the AgIn$_2$SbTe$_2$(100) surface (No. 36) (13.7 Å film) was studied in DFT-HSE06, where its calculated direct band gap equals 0.861 eV. Within DFT-PBEsol, Co$_5$Cu (No. 187) (remark: without LO-TO splitting) is found to have a maximum zone-center phonon frequency (no LO-TO splitting) of 300 cm^-1. the Cu$_2$SnP$_2$(11-20) surface (No. 164) (3.8 Å film) was studied in SevenNet-0 (machine-learned potential), where its surface energy per unit area equals 0.50 J/m^2. ordered SrTe$_{1.5}$Se$_{1.5}$ (No. 8) was studied in AM05, where its formation energy per atom equals -1.02 eV/atom.